First-principles data

When MgPtGa4 (Cmcm) is calculated with r²SCAN+rVV10, the modulus of rigidity (G) is 29 GPa and the Young's modulus (Y) is 80 GPa.
We ran phonons alone in r²SCAN, at 300 K on Nb3Mo3Al2 (R32) and found that its r2SCAN electron mean free path at 300 K is 1.4 nm.
We ran HSE06 with spin-orbit coupling on CuMg2AlTe4 (I-42m) and found that its Eg,dir − Eg (HSE06+SOC) is 0.00 eV and its Eg(HSE06) − Eg(HSE06+SOC) is 0.22 eV.
When Co2Si-type distrontium germanide is calculated with HSE, the calculated band-gap energy is 0.79 eV.
We ran r²SCAN0 on pyrochlore La2Hf2O7 (Fd-3m) and found that its volume is 14.1 A^3/atom.
When alumotantite (aluminum tantalate) is calculated with HSE, the calculated smallest direct gap is 5.05 eV.
When Ca2MgAl2Si3O12 (P-1) is calculated with Boltzmann equation in r²SCAN, the ratio of coherence conductivity κc to total lattice thermal conductivity κL at 300 K (BTE with the r2SCAN functional) is 12.27 %, the κL,max/κL,min at 300 K (r2SCAN, BTE) is 1.23, the minimum principal component of κph(300 K) from the BTE at the r²SCAN level is 5.93 W/mK, the mean phonon Γ/ω at 300 K (r2SCAN BTE) is 1.26 % and the avg. lattice thermal conductivity (LTC) at 300 K with the r2SCAN meta-GGA is 6.63 W/mK.
We ran r²SCAN on Mn2Co3Si (P63/mmc) and found that its bulk elastic modulus is 165 GPa.
When the (20-1) face of Tl2Ag2GeTe4 (P2/c) is calculated with r²SCAN+rVV10 (remark: perhaps lowered by a distortion), the surface energy per unit area is 0.21 J/m2.
We ran HSE on alpha-germanium telluride (R3m) and found that its calculated smallest direct gap is 0.96 eV and its calculated energy gap including spin-orbit interaction is 0.63 eV. Measurements on it find an optical gap of 0.8 eV (crystalline, approximate absorption edge, probably Burstein-shifted above the true gap).
We ran r²SCAN on Na2Zn16Al (R3m) and found that its mean screening shift of the Al 2p3/2 core level is -0.15 eV.
When magnesium zirconate (R-3) is calculated with fully quasi-harmonic phonons in HSE06 (with r²SCAN's k-mesh correction), the mean linear thermal expansivity at T = 300 K from fully quasi-harmonic HSE06 phonons is 9.0 10⁻⁶/K.
When thallium(I) borohydride (F-43m) is calculated with r²SCAN0, of the electrons alone, at long wavelengths, the refractive index anisotropy (Δn) is 0.000 and the n is 1.815.
When ZnGa2GeN4 (I-42m) is calculated with ensemble Monte Carlo (on r²SCAN's valleys corrected by HSE06), the electron velocity roll-off from the peak field Ep to 2E_p is 33 %, the peak drift velocity vp of electrons is 3.11 10⁷ cm/s, the field required for 90% of maximum electron velocity is 130 kV/cm, the Monte Carlo electron mobility along the field is 1800 cm²/Vs, the electric field at peak electron drift velocity is 180 kV/cm and the average electron energy at 100 kV/cm is 0.126 eV.
When BiGa2Se4 (P4/nnc) is calculated with r²SCAN+rVV10, the κph,a (300 K, r2SCAN BTE) is 2.23 W/mK, the lattice thermal conductivity along the b axis at 300 K (BTE, r2SCAN) is 2.23 W/mK, the lattice thermal conductivity along [001] at 300 K obtained by solving the BTE with r2SCAN force constants is 4.73 W/mK, the phonon MFP at 50% of cumulative κL at 300 K from the Boltzmann transport equation with r2SCAN is 57.0 nm, the isotopically pure average lattice thermal conductivity at 300 K (r2SCAN, BTE) is 3.16 W/mK and the Γ_4ph/Γ_total of heat-carrying phonons at 300 K (r2SCAN, BTE) is 6.7 %.
We ran r²SCAN on Ca7SiN6 (Pbcn) and found that its formation enthalpy is -1.16 eV/atom.
When CdAlBiTe (R3m) is calculated with r²SCAN's bands fitted to HSE06's (with spin-orbit coupling), the Eg used (HSE06+SOC) is 0.32 eV.
We ran DD-r²SCANH with spin-orbit coupling on La2ReO5 (I4/m) and found that its calculated band-gap energy is 2.57 eV.
We ran Boltzmann equation in PBEsol on ordered CdSe0.75S0.25 (Pmn21) (temperature: 300) and found that its isotropic average of κph at T = 300 K from the Peierls-Boltzmann equation at the PBEsol level is 6.21 W/mK, its PBEsol Boltzmann-transport lattice thermal conductivity κl along the lowest-κ direction at 300 K is 5.67 W/mK, its κL,max/κL,min at 300 K from the PBEsol phonon BTE is 1.20, its PBEsol-BTE average phonon linewidth normalized by frequency at 300 K is 2.70 % and its coherence fraction κC/κL at 300 K (PBEsol, BTE) is 2.00 %.
When CoNi2Sn4 (C2/m) is calculated with r²SCAN, the total magnetic moment per atom is 0.00 μ_B/atom.
When Pt2PdSi (C2/m) (spin-orbit: if heavy) is calculated with the Boltzmann equation for a metal (r²SCAN, scaled by Ziman's formula, with PBEsol's spin-orbit correction), the electrical resistivity due to phonon scattering at 77 K in the Ziman approximation, using r2SCAN with any correction for spin-orbit interaction is 6.26 μΩ·cm.
We ran r²SCAN on Y4AlSe3 (Pm-3m) and found that its theoretical density is 5.18 g/cm³, its energy relative to competing phases is 18 meV atom⁻¹, its cohesive energy (E_coh) is 5.10 eV/atom and its DOS at the Fermi level is 0.30 per eV per atom.
We ran r²SCAN+rVV10 on wurtzite CdTe (P63mc) and found that its formation enthalpy is -0.51 eV/atom. In the lab, CdTe (F-43m) shows a formation enthalpy of -0.479 eV/atom (single crystal, 298 K).
We ran r²SCAN on ZrPdSb (Pnma) and found that its theoretical density is 8.96 g/cm³, its energy relative to competing phases is 31 meV atom⁻¹, its cohesive energy (E_coh) is 4.90 eV/atom and its DOS at the Fermi level is 0.41 per eV per atom.
We ran isotropic Eliashberg theory in r²SCAN on Hf3CSb (Cmcm) and found that its superconducting transition temperature from isotropic Eliashberg theory is 0.2 K.
When SmIrSb (Pnma) is calculated with r²SCAN, the volume is 21.9 A^3/atom.
We ran G₀W₀@r²SCAN on Ba2Ti5O9 (P4/mmm) and found that its quasiparticle band narrowing at the Fermi energy (G₀W₀ on top of r²SCAN) is -1 %, its r2SCAN+G0W0 occupied QP bandwidth is 7.75 eV and its Fermi-level renormalisation factor Z from single-shot GW on r²SCAN is 0.584.
We ran r²SCAN on Sm2Pt2O7 (Fd-3m) and found that its LTC in the direction of easiest heat flow at 300 K from the phonon Boltzmann equation at the r2SCAN level is 16.30 W/mK.
We ran r²SCAN on HfWSi (Pnma) and found that its ratio of the second-largest to the largest principal plasma energy is 0.88, its solar absorptivity of a planar surface is 45 %, its luminous transmittance in daylight (200 nm film) is 0.00 %, its negative of the ratio of the real to the imaginary part of the permittivity at 555 nm is 0.00, its power reflection coefficient at 555 nm is 50 % and its polarization-dependent reflectance difference (555 nm) is 2 points.
When trigonal yttrium oxysulfide is calculated with r²SCAN, the κ_lat along the highest-conductivity axis (T = 300 K, r²SCAN) is 17.51 W/mK.
We ran phonons at Γ and the response to a field (r²SCAN) on Cd4BeSe5 (I-4) and found that its static relative permittivity supplied to AMSET is 10.0 and its effective polar-mode energy Epo is 26 meV.
When MgZr4N5 (I4/m) is calculated with r²SCAN, the net transport spin polarization along the majority-spin direction is 0.00 %, the smallest principal plasma frequency is 4.86 eV, the ħω_p (largest principal component) is 7.19 eV, the product of bulk resistivity and electron mean free path is 13.1 10⁻¹⁶ Ω m², the (ρλ)_min (best transport axis) is 8.5 10⁻¹⁶ Ω m² and the ρλ figure of merit along the least favorable axis is 18.0 10⁻¹⁶ Ω m².